DFT results

| crystal | symmetry | method | ⟨d⟩ from the Hg site to its 4 NNs [Å] |
|---|---|---|---|
| ordered HgS0.6Se0.4 | #8 | PBEsol | 2.589 |
| Hg4SSe2Te | Cm | r2SCAN | 2.698 |
| ordered HgS0.5Se0.5 | #8 | PBE | 2.659 |
| mercury manganese sulfide HgMnS2 | #8 | PBEsol | 2.529 |
| ordered HgS0.25Se0.75 | #8 | PBE | 2.688 |
| ordered Li2HgSi0.5Ge0.5O4 | #6 | PBEsol | 2.256 |